Simulation summary

HfTaGe (space group P4/nmm, no. 129) by DFT-HSE06 -> volume 18.3 Å³ per atom
Y3Sc2Al2N7 (space group R-3m) by r2SCAN+D3(BJ)-ATM -> mean electron effective mass 0.30 electron masses
MoCo3 (space group I4/mmm, no. 139) by DFT-PBEsol (remark: without LO-TO splitting) -> highest zone-center phonon frequency 252 cm⁻¹
InSnBi (space group F-43m, no. 216) by DFT (LDA) -> density of states within about 0.2 eV of the Fermi level 0.369 states/eV per atom, mean Fermi velocity 7.077 10⁵ m/s, elastic constant C11 46.69 GPa, elastic constant C12 38.61 GPa, elastic constant C44 -2.03 GPa
ScPb2NbO6 (space group Amm2, no. 38) by PET-OMAD-S (machine-learned potential) -> volume 13.7 Å³ per atom
PdAl2 (space group Fm-3m, no. 225) by rSCAN (remark: doubtful: it includes the strain energy of another functional's geometry) -> formation energy -0.64 eV per atom
V3Mn (space group Cmmm) by DFT-HSE06 -> density of states within about 0.2 eV of the Fermi level 0.721 states/eV per atom, mean Fermi velocity 4.938 10⁵ m/s
Au2AsPO8 (space group C2, no. 5), +2.4% uniaxial strain parallel to [010] by DD-RSH-CAM -> calculated band gap 5.39 eV
Cd2AgZn (space group P4mm, no. 99) by r2SCAN+SOC -> density of states within about 0.2 eV of the Fermi level 0.272 states/eV per atom, mean Fermi velocity 11.48 10⁵ m/s
SrMg2Ag3 (space group P6/mmm, no. 191) by MACE-MPA-0 (machine-learned potential) -> elastic constant C44 20.36 GPa, Poisson's ratio (Hill average) 0.285, longitudinal speed of sound in a polycrystal 3.518 km/s, transverse speed of sound in a polycrystal 1.930 km/s, elastic Debye temperature 223.3 K
Zr3Sn (space group P63/mmc, no. 194) by WC -> calculated band gap 0.00 eV [measured: Zr3Sn (A15, Pm-3n): band gap 0 eV (a metal, no gap)]
CoPd7 (space group Fm-3m) by DFT-PBEsol -> largest spin moment on one atom 2.164 μB, Poisson's ratio (Hill average) 0.345, longitudinal speed of sound in a polycrystal 5.039 km/s, transverse speed of sound in a polycrystal 2.449 km/s, elastic Debye temperature 338.5 K